formula; space group; method; remark; directional harmonic mean hole mass ⟨1/m_h*⟩⁻¹ [m0]
CsKLaBiSe4; P2/m; LAK; doubtful; 0.833